Computed values

At the PET-MAD-S 1.6 (machine-learned potential) level, IrNiGeSi in Pm (-0.75% biaxial strain in the (001) plane) shows a mean atomic volume of 13.7 Å³/atom.
At the MEAM (force field) level, MnCoNi2 in Pmmm (-2.4% uniaxial strain along [100]) shows a mean atomic volume of 11.2 Å³/atom.
At the PBE level, YCuOTe in P3m1 shows a mean atomic volume of 21.5 Å³/atom.
At the PBEsol level, TiTaC<sub>2</sub> in P4/mmm (-1% uniaxial strain along [100]) shows a mean atomic volume of 10.4 Å³/atom.
At the PET-OMat-S (machine-learned potential) level, TiCoNiSi<sub>3</sub> in R3m (-2% biaxial strain in the (0001) plane) shows a mean atomic volume of 13.4 Å³/atom.
At the PET-OMAD-S (machine-learned potential) level, NaBaTiBiO6 in F-43m (uniaxial strain ε = -2% along [001]) shows a mean atomic volume of 13.1 Å³/atom.
According to rigid-ion Morse (force field), Ba<sub>2</sub>SnTiO<sub>6</sub> in Amm2 (-1% biaxial strain in the (001) plane) (remark: doubtful) has a mean atomic volume of 13.3 Å³/atom.
According to GFN1-xTB (tight binding), NbWMo2Se8 in P3m1 (at 6 GPa) has a mean atomic volume of 17.4 Å³/atom.
According to SevenNet-l3i5 (machine-learned potential), BiTiO<sub>3</sub> in Pm-3m (at 4 GPa) has a mean atomic volume of 12.0 Å³/atom.
At the PET-OMat-S (machine-learned potential) level, GeWO<sub>5</sub> in Amm2 shows a mean atomic volume of 13.0 Å³/atom.
According to PET-OMat-S (machine-learned potential), MoPd<sub>3</sub>Si<sub>4</sub> in Pm (at 8 GPa) has a mean atomic volume of 14.3 Å³/atom.
According to r2SCAN+D4, BiSbS<sub>3</sub> in C2 (+3% biaxial strain in the (001) plane) has a mean atomic volume of 27.7 Å³/atom.